Simulation summary

PET-MAD-S 1.6+D3(BJ) (machine-learned potential) run on triclinic Zn₅AlSeTe₅ [P1], two dopants in close proximity finished: pair association energy (negative favors association) = 0.750 eV
LDA run on tetragonal Al₃Rh₄Mg [P4/mmm] finished: electronic density of states near the Fermi level (within about 0.4 eV) = 0.187 states/eV per atom
PBEsol run on orthorhombic Ti₅Si [Cmmm] (remark: doubtful: it relaxed to a cell whose proportions differ from the given one's by over 8%) finished: electronic density of states near the Fermi level (within about 0.2 eV) = 1.348 states/eV per atom
PBEsol run on orthorhombic ZnCd₄Se₂Te₃ (010) [Imm2], film thickness 4.4 Å finished: surface energy γ = 0.3 J/m^2
r2SCAN run on trigonal Al₂Cu₃Ag [P3m1] finished: volume per atom = 14 Å³ per atom
r2SCAN run on tetragonal RhCaN [P4₂/mmc], neutral carbon interstitial defect (Cᵢ), cell size N_atoms = 24 finished: maximum displacement of a host atom from its unrelaxed position = 0.537 Å
r2SCAN run on monoclinic PdCs₂Sb₂ [C2/c], substitutional iridium on the palladium site (IrPd), 1 in every 6 substituted finished: calculated largest energy gap near the Fermi level = 0.567 eV, calculated E_LUMO − E_HOMO = 0.567 eV
HSE06 run on orthorhombic GaZnNO [Pmc2₁], neutral gallium-on-zinc antisite defect (GaZn), cell size N_atoms = 32 finished: calculated largest energy gap near the Fermi level = 2.372 eV, calculated E_LUMO − E_HOMO = 0.000 eV
PBEsol run on Li2BeGe [Imm2] finished: Hill-averaged shear modulus G_H = 56.47 GPa, aggregate Young's modulus Y (VRH) = 129.8 GPa, VRH Poisson's ratio = 0.149, isotropic aggregate V_P = 6.509 km s⁻¹, v_t (polycrystal) = 4.179 km s⁻¹, Debye temperature from elastic wave velocities = 592.6 K
PBEsol run on tetragonal AlGa₄Au₃Ca₂ [P4̄m2], neutral gallium-site vacancy (VGa) (site 1 of 3), cell size N_atoms = 30 finished: electronic density of states near the Fermi level (within about 0.4 eV) = 0.416 states/eV per atom
r2SCAN+SOC run on tetragonal CdYb₂S₄ [I4₁/amd], substitutional silver on the cadmium site (AgCd), 1 in every 4 substituted finished: electronic density of states near the Fermi level (within about 0.4 eV) = 2.538 states/eV per atom
r2SCAN+D3(BJ)-ATM run on hexagonal GaZn₂Y (101̄0) [P6₃/mmc], film thickness 3.7 Å finished: electronic density of states near the Fermi level (within about 0.2 eV) = 0.860 states/eV per atom
HSE06 run on tetragonal Rh₅HfY₄ (110) [P4/mmm], film thickness 9.4 Å (remark: doubtful: it includes the strain energy of another functional's geometry) finished: surface energy γ = 1.4 J/m^2
HSE06 run on orthorhombic SnFeAg₂S₄ [Fmm2], substitutional bismuth on the tin site (BiSn), 1 in every 4 substituted (remark: doubtful) finished: net spin magnetic moment per cell = 0.000 μ_B, maximum local spin moment = 3.518 μ_B
HSE06 run on orthorhombic Ag₃PSe₄ [Pmn2₁], substitutional titanium on the phosphorus site (TiP), 1 in every 4 substituted finished: calculated largest energy gap near the Fermi level = 1.482 eV, calculated E_LUMO − E_HOMO = 0.000 eV
PBEsol run on Fe2Sb3 [R-3c] finished: electronic density of states near the Fermi level (within about 0.2 eV) = 0.745 states/eV per atom, spin polarisation near the Fermi level = -24.21 %, Hill-averaged shear modulus G_H = 44.22 GPa, aggregate Young's modulus Y (VRH) = 117.9 GPa, elastic modulus C11 = 151.3 GPa, elastic modulus C12 = 110.1 GPa
PBEsol run on tetragonal Ni₂HfB₂ (100) [I4/mmm], film thickness 10.2 Å finished: calculated bandgap = 0.0 eV
r2SCAN run on BaGdAuSe3 [Cmcm], neutral Se vacancy (next to 2 Au, 2 Ba and 2 Gd), 36-atom cell finished: net spin magnetic moment per cell = 42 μ_B, maximum local spin moment = 7.021 μ_B
AM05 run on rhombohedral Al₅Mo [R3̄c], substitutional zinc on the molybdenum site (ZnMo), 1 in every 8 substituted (remark: doubtful: it includes the strain energy of another functional's geometry) finished: substitutional energy = 2.7 eV
r2SCAN run on rhombohedral Ag₂Pt₃ (101̄1) [R3̄m], film thickness 7.2 Å finished: electronic density of states near the Fermi level (within about 0.2 eV) = 1.021 states/eV per atom
LDA run on tetragonal Ti₅Te₄ (101) [I4/m], film thickness 3.4 Å (remark: doubtful: it includes the strain energy of another functional's geometry) finished: surface energy γ = 1.3 J/m^2
vdW-DF3-opt2 run on tetragonal Sr₅Se₄Te [I4/m], substitutional sulfur on the selenium site (SSe), 1 in every 16 substituted (remark: doubtful: it includes the strain energy of another functional's geometry) finished: substitutional energy = -0.3 eV
HSE06 run on Ti2RuNiGe2 [Pmn21], (100) surface, 3.8 Å film finished: calculated bandgap = 0.0 eV
HSE06 run on tetragonal CdSe (001) [P4₂/mnm], film thickness 6.5 Å finished: calculated bandgap = 2.2 eV [measured: bulk CdSe (P63mc): band gap = 1.74 eV (300 K)]